First-principles data

Formula	System	Method	Remark	Result
bare Ru(0001) slab	reaction [C5HF6O2]* + Ru(EtCp)2 → EtCp* + [C5HF6O2]Ru(EtCp)* (Ru(EtCp)2 = bis(ethylcyclopentadienyl)ruthenium) at a full inhibitor layer of hexafluoroacetylacetone (enol) (bound by Hhfac → C5HO2F6* + ½ H2; 2.5 per nm²), surface cell area 1.57 nm²	optB88-vdW//r2SCAN+rVV10	not checked against measurements; from a constrained structure, not a true saddle; its electronic state is in doubt	transition-state energy referenced to the reactants at infinite separation 5.26 eV; activation energy from the adsorbed state 6.18 eV
methylated amorphous SiO2 (a model of SiOCH), with 2.8 Si-CH3 and 1.4 OH per nm²	reaction [C2H3O2]* + Ru(EtCp)(NC4H4) → EtCp* + [C2H3O2]Ru(NC4H4) (Ru(EtCp)(NC4H4) = (ethylcyclopentadienyl)(pyrrolyl)ruthenium) at a full inhibitor layer of acetic acid (bound by AcOH + OH* → C2H3O2* + H2O; 0.7 per nm²), 1.45 nm² cell	rev-vdW-DF2//r2SCAN+rVV10	not checked against measurements; a higher saddle may lie on the way; from a constrained structure, not a true saddle; one patch of a glass that a learned potential made; the constraint may raise the top; the slab may have a lower form	transition-state energy referenced to the reactants at infinite separation 3.13 eV; activation energy from the adsorbed state 3.72 eV
non-crystalline Si3N4 with 4.3 surface NH2 and 4.3 surface NH per square nanometer	reaction [CH3O3S]* + HfCp(NMe2)3 → NMe2* + [CH3O3S]Hf(C5H5)(NMe2)2 (HfCp(NMe2)3 = (cyclopentadienyl)tris(dimethylamido)hafnium) at a full inhibitor layer of methanesulfonic acid (bound by MeSO3H + NH2* → CH3SO3* + NH3; 3.4 per nm²), less one molecule per cell,, surface cell area 1.16 nm²	rev-vdW-DF2//r2SCAN+rVV10	not checked against measurements; a higher saddle may lie on the way; an unconfirmed saddle; its edge-sharing tetrahedra may be unusually reactive; one patch of a glass that a learned potential made; the slab has a lower form	transition-state energy referenced to the reactants at infinite separation 2.44 eV; activation energy from the adsorbed state 3.30 eV
bare W(110) slab	reaction [C5H7O2]* + HfCp(OMe)3 → OMe* + [C5H7O2]Hf(C5H5)(OMe)2* (HfCp(OMe)3 = (cyclopentadienyl)trimethoxohafnium) at a full inhibitor layer of acetylacetone (enol) (bound by Hacac → C5H7O2* + ½ H2; 2.7 per nm²), surface cell area 1.48 nm²	r2SCAN+rVV10	not checked against measurements	transition-state energy referenced to the reactants at infinite separation 1.57 eV; activation energy from the adsorbed state 2.23 eV; energy of the adsorbed products relative to the separated reactants 0.59 eV